KRhCd3 (Imma, no. 74), (121) surface plane by r2SCAN+rVV10 (remark: perhaps lowered by a distortion) -> surface energy 0.77 J/m²
Zn2VO4 (Imma), (001) surface by r2SCAN meta-GGA -> surface energy 0.70 J/m²
ordered Ga0.2Al0.8Sb (Imm2, no. 44), (152) surface plane by r2SCAN meta-GGA -> surface energy 0.64 J/m²
CuSbTe (C2/m, no. 12), (101) surface plane by r2SCAN+rVV10 -> surface energy 0.29 J/m²